gas-phase dissociative ionization e⁻ + GaH(NMe3) → GaH⁺ + NMe3 + 2 e⁻ by r2SCAN-D4//ωB97X-D3(BJ) (remark: not checked against measurements) -> minimum energy thermochemically required for the reaction at 0 K 9.01 eV
β-Si3N4(0001) with 6.0 OH and 6.0 NH per nm², reaction OH* + AcOH → OAc* + H2O (AcOH = acetic acid), 1.50 nm² cell, gas at 10 Pa by transition-state theory on HSE06-D3(BJ)//r2SCAN+rVV10 (remark: r2SCAN+rVV10 missed its lab check on sticking probabilities; the slab has a lower form) -> k$_B$ T² d ln k/dT for the reaction from the adsorbed state at 250 °C 1.74 eV, log10 of the surface reaction rate constant relative to the adsorbed state, k in s⁻¹, T = 250 °C -5.2, log10 of the rate constant of the reverse reaction in s⁻¹ at 250 °C 0.4, log10 of the reactive sticking coefficient at 250 °C -15.3